Calculated properties

At the LDA level, V5Si3 (I4/mcm) shows a lattice constant a of 9.236 Å and a cell parameter along the c axis of 4.635 Å. When it is measured, a = 9.43 Å (W5Si3 type).